r2SCAN meta-GGA gives LiAgAl2S4 (space group Pmn21) a magnetic moment of 0.00 μB per atom.
PBE+U gives FeNiO5V (space group C2/c, #15) a calculated minimum direct band gap of 1.69 eV.
r2SCAN meta-GGA gives CuS6Ti2Zr (space group R-3, #148) a calculated density of 3.93 g cm⁻³, an E_hull (compound itself excluded from the hull) of 59 meV per atom, a cohesive energy of 5.10 eV/atom and a N(EF) of 0.42 per eV per atom.
HSE06 hybrid DFT predicts that Li3MgTaO5 (space group P-1) has a calculated minimum direct band gap of 5.93 eV.
r²SCAN+rVV10 gives Li4PrSb3Zn (space group R3m, #160) a calculated density of 4.89 g cm⁻³.
r2SCAN meta-GGA gives Mn2Pd2SbTe (space group P-4m2) a mean atomic volume of 20.4 A^3/atom.
r2SCAN meta-GGA predicts that Li6Pt2Sn (space group P6/mmm, #191) has an E_f of -0.54 eV/atom.
DFT (PBE) predicts that TmMgAg (space group P-62m) has a modulus of rigidity (G) of 17 GPa and a Young modulus of 47 GPa.
DFT-LDA predicts that As2Co2La (space group I4/mmm, #139) has a calculated density of 8.29 g cm⁻³ and a N(EF) of 0.61 per eV per atom.
r2SCAN meta-GGA predicts that Co4CsIS4 (space group Cmmm, #65) has an E_f of -0.62 eV/atom.
DFT (PBE) gives GdPS (space group Pnma, #62) a bulk modulus B of 82 GPa.
DFT-LDA predicts that CaGe3NiTm (space group Cmmm, #65) (compare: mixture) (remark: 4f levels left out) has a LDA equilibrium volume of 18.61 A^3/atom and a LDA formation energy of -0.713 eV/atom.